{"compound": "marcasite-type RuAs2", "method": "r²SCAN", "maximum directional lattice thermal conductivity at 300 K from the Boltzmann transport equation with r2SCAN [W/m-K]": 36.75, "r2SCAN isotope effect P = (κ_pure − κ_nat)/κ_nat on the lattice thermal conductivity at 300 K [%]": 10.0}
{"compound": "Zr3NbO", "space_group": "Pm-3m", "method": "r²SCAN", "ρ [g/cm3]": 7.03, "decomposition energy ΔEd (compound minus competing phases) [meV atom⁻¹]": 96, "E_coh [eV per atom]": 6.39, "total density of states (TDOS) at EF [per eV per atom]": 0.54}
{"compound": "Sr2CoGe2O7", "space_group": "P-421m", "method": "r2SCAN+U, with HSE06's ε∞", "maximum electromechanical coupling coefficient k_t² [%]": 0.1, "maximum piezoelectric voltage constant g33 [mV m/N]": 18.2, "highest thin-film figure of merit for energy harvesting (e31,f²/ε) [GPa]": 0.3, "largest squared coupling factor of the thickness-shear mode [%]": 0.6}
{"compound": "La5Sb4S", "space_group": "I4/m, #87", "method": "r2SCAN+rVV10", "shear modulus [GPa]": 35, "Young's modulus of elasticity [GPa]": 89}
{"compound": "Ti2GeH", "space_group": "P63/mmc", "method": "r²SCAN", "formation enthalpy [eV per atom]": -0.4}
{"compound": "ZnZrNb2O8 (zinc zirconium niobium oxide)", "space_group": "C2/c, #15", "system": "(010)-oriented surface", "method": "r²SCAN", "VBM depth below vacuum [eV]": 7.7}
{"compound": "trirutile CoTa2O6", "method": "r2SCAN+U", "magnetic moment per atom [μB per atom]": 0.0}
{"compound": "Sc5SbSe4", "space_group": "Immm, #71", "method": "the Boltzmann equation for a metal (on r2SCAN's electron-phonon coupling, with PBEsol's spin-orbit correction)", "electron mean free path λ at 300 K (r2SCAN, with any SOC correction) [nm]": 2.5, "intrinsic (phonon-limited) resistivity ρ at 300 K [μΩ·cm]": 56.63, "r2SCAN resistivity of a square wire of width 8 nm at 300 K, including any spin-orbit correction [μΩ·cm]": 63.4, "Drude momentum relaxation time of electrons at 300 K in r2SCAN, with any spin-orbit coupling correction included [fs]": 4.0, "resistivity anisotropy ρ_max/ρ_min (r2SCAN, with any spin-orbit correction)": 1.23, "lowest principal value of ρe-ph at 300 K from r2SCAN with any correction for spin-orbit interaction [μΩ·cm]": 50.13}
{"compound": "mullite-type Bi2Fe4O9", "system": "gap: own, wavelength: 413, thickness: 200", "method": "r2SCAN+U with independent particles and r2SCAN+U's gap", "difference in optical absorption threshold between polarizations [eV]": 0.04, "α at λ = 413 nm [per μm]": 4.68, "photovoltaic efficiency limit for an absorber thickness of 200 nm [%]": 6.6, "electronic contribution to the relative permittivity at the independent-particle level": 5.33}
{"compound": "NbBr4 (niobium bromide)", "space_group": "C2/m, #12", "method": "r2SCAN+rVV10", "lattice contribution to the thermal conductivity along a at 300 K (Boltzmann transport, r2SCAN functional) [W/m-K]": 0.70, "b-axis lattice thermal conductivity at 300 K from the Boltzmann transport equation with r2SCAN [W/m-K]": 4.39, "r2SCAN BTE lattice thermal conductivity along c at 300 K [W/m-K]": 0.71, "phonon mean free path at 50% cumulative lattice thermal conductivity at 300 K (BTE, r2SCAN) [nm]": 14.0, "isotopically pure average lattice thermal conductivity at 300 K (r2SCAN, BTE) [W/m-K]": 1.92, "fractional four-phonon contribution to the inverse lifetime of heat-carrying phonons at 300 K from Boltzmann transport theory at the r2SCAN level [%]": 17.6}
{"compound": "CuAs2O6", "space_group": "C2/m, #12", "method": "r²SCAN", "V/N [A^3/atom]": 10}
{"compound": "intermetallic KCaBi", "space_group": "P4/nmm, #129", "method": "a calculation of effective masses (r2SCAN on HSE06's structure, without spin-orbit coupling)", "energy separation between the VBM and the opposite-spin valence band edge [eV]": 0.00}
{"compound": "Mn5V4O12 (manganese vanadium oxide)", "space_group": "C2/c, #15", "method": "r2SCAN+U", "remark": "without LO-TO splitting", "ω_max(Γ) [cm-1]": 667}
{"compound": "InGe2Bi", "space_group": "I-42d, #122", "method": "r2SCAN+rVV10", "shear modulus [GPa]": 23, "Young's modulus of elasticity [GPa]": 60}
{"compound": "intermetallic V5Mn4Ru", "space_group": "P4/mmm, #123", "method": "r²SCAN", "maximum local moment m_max [μB]": 2.73, "μ_0M_s [T]": 0.03, "magnitude of the spin polarization at the Fermi level [%]": 2}
{"compound": "intermetallic YZrFe4", "space_group": "F-43m, #216", "method": "r²SCAN", "maximum local moment m_max [μB]": 2.56, "μ_0M_s [T]": 0.86, "magnitude of the spin polarization at the Fermi level [%]": 16}
{"compound": "ZrNbSi (zirconium niobium silicide)", "space_group": "I4/mmm, #139", "method": "PBEsol", "magnetic moment per atom [μB per atom]": 0.0}
{"compound": "YRu2Ge2 (yttrium ruthenium germanide)", "space_group": "I4/mmm, #139", "method": "r²SCAN", "magnetic moment per atom [μB per atom]": 0.0}
{"compound": "Cd4Se3S", "space_group": "I-42m", "system": "(102) surface", "method": "r2SCAN+rVV10", "VBM depth below vacuum [eV]": 6.0}
{"compound": "malayaite (CaSnSiO5)", "method": "r2SCANh", "magnetic moment per atom [μB per atom]": 0.0}
{"compound": "ScWC2 (scandium tungsten carbide)", "space_group": "I4_1/amd, #141", "method": "isotropic Eliashberg theory in PBEsol", "isotropic Eliashberg Tc [K]": 6.6}
{"compound": "CdSnP2 chalcopyrite", "method": "r2SCAN+rVV10", "lattice contribution to the thermal conductivity along a at 300 K (Boltzmann transport, r2SCAN functional) [W/m-K]": 16.73, "b-axis lattice thermal conductivity at 300 K from the Boltzmann transport equation with r2SCAN [W/m-K]": 16.73, "r2SCAN BTE lattice thermal conductivity along c at 300 K [W/m-K]": 17.03, "phonon mean free path at 50% cumulative lattice thermal conductivity at 300 K (BTE, r2SCAN) [nm]": 327.5, "isotopically pure average lattice thermal conductivity at 300 K (r2SCAN, BTE) [W/m-K]": 17.60, "fractional four-phonon contribution to the inverse lifetime of heat-carrying phonons at 300 K from Boltzmann transport theory at the r2SCAN level [%]": 18.3, "experiment": "thermal conductivity 14 W/(m K) (chalcopyrite, 300 K)"}
{"compound": "Li2EuGeSe4", "space_group": "I-42m, #121", "method": "r²SCAN", "ρ [g/cm3]": 4.85, "decomposition energy ΔEd (compound minus competing phases) [meV atom⁻¹]": -11, "E_coh [eV per atom]": 3.70}
{"compound": "CaZnOSe", "space_group": "P63mc", "method": "r2SCAN, of the electrons alone, at long wavelengths", "birefringence δ": 0.197, "RI": 2.213}
{"compound": "takedaite (Ca3(BO3)2)", "system": "gap: HSE06, wavelength: 589, thickness: 500", "method": "r2SCAN with independent particles and HSE06's gap, at long wavelengths", "long-wavelength refractive index (IPA)": 1.71, "IPA birefringence Δn(0) in the static limit": 0.090}
{"compound": "Ti4AlBN2 (10-10) surface", "space_group": "P6_3/mmc, #194", "method": "r²SCAN", "surface energy per unit area [J/m2]": 1.9}
{"compound": "Y4N3 (yttrium nitride)", "space_group": "R-3m, #166", "method": "r2SCAN, from the optical spectrum", "ħω_p (Drude) [eV]": 2.85}
{"compound": "Cs2Cu2TiSe4 (cesium copper titanium selenide)", "space_group": "P4_2/mcm, #132", "method": "HSE06", "calculated band gap [eV]": 2.2}
{"compound": "V4Ga2N (vanadium gallium nitride)", "space_group": "I4_1/amd, #141", "method": "r²SCAN", "ρ [g/cm3]": 6.68, "decomposition energy ΔEd (compound minus competing phases) [meV atom⁻¹]": 66, "E_coh [eV per atom]": 4.74, "total density of states (TDOS) at EF [per eV per atom]": 0.45}
{"compound": "InSbO4", "space_group": "P2_1/c, #14", "system": "no spin", "method": "r²SCAN", "formation enthalpy [eV per atom]": -1.7}
{"compound": "KZn4SbO7", "space_group": "P6_3mc, #186", "method": "r²SCAN", "formation enthalpy [eV per atom]": -1.7}
{"compound": "TlVS2 (thallium vanadium sulfide)", "space_group": "Amm2, #38", "method": "r²SCAN", "formation enthalpy [eV per atom]": -0.9}